{"formula": "alpha-AgF2", "sg": "Pbca", "case": "+1% biaxial strain in the (001) plane", "xc": "r²SCAN+D3(BJ)", "density of states N(E) averaged over approximately EF ± 0.4 eV [states/eV per atom]": 0.486, "strain energy [meV per atom]": 0.797, "average in-plane stress (tensile positive) [GPa]": 1.220}
{"formula": "monoclinic Zr2TiMoSi8", "sg": "P2", "xc": "LAK", "density of states N(E) averaged over approximately EF ± 0.4 eV [states/eV per atom]": 0.300}